Computed values

* gamma-indium monoselenide (space group R3m, rhombohedral), 2D form, thickness of 3 layers: HSE06+D3 mean nearest-neighbour (NN) spacing 2.640 Å, thickness d from the bottommost to the topmost atom 22.36 Å, average spacing between adjacent layers 8.533 Å
* Ta4Ga2C (space group Pbam): PBEsol cell volume per atom 15 Å³/atom
* Fe$_2$Pd$_6$Ag, thin film exposing the (001) face, thickness ≈ 8 Å, indices referred to the ordered cell, Ni substituted for the outermost Fe: PBEsol mean density of states in a window of roughly ±0.2 eV centred on E$_F$ 1.450 states/eV per atom, spin polarisation near the Fermi level -58.96 %, largest local magnetic moment (spin contribution) 1.031 μ_B
* WVO4 (space group Pmn21), (100) surface, 5.6 Å film: HSE06 net magnetic moment μ 0.3 μB per atom